Computed values

compound & space group & case & functional & remark & result \\
\hline
AgInSn & Amm2 & - & PET-OMat-S (machine-learned potential) & doubtful: it relaxed to a cell whose proportions differ from the given one's by over 8% & G_VRH 12.56 GPa; Hill-averaged Young's modulus 34.53 GPa; Poisson's ratio (Voigt–Reuss–Hill average) 0.374; polycrystalline P-wave velocity 2.812 km s⁻¹; polycrystalline transverse sound velocity 1.261 km s⁻¹; Debye characteristic temperature from elastic data 147.0 K \\
Fe2AlB2 & Cmmm & +1.6% biaxial strain in the (001) plane, other dimensions held & GGA-PBE & doubtful & strain energy per atom 7.540 meV atom⁻¹ \\
K5LiSe3 & P-62m & - & GGA-PBEsol & - & atomic volume 34.5 A^3/atom \\
MgZnSn2O6 & R3 & - & PET-OMAD-S (machine-learned potential) & - & wavenumber of the lowest-lying optical phonon at the Brillouin zone centre (negative if imaginary) 123.4 1/cm \\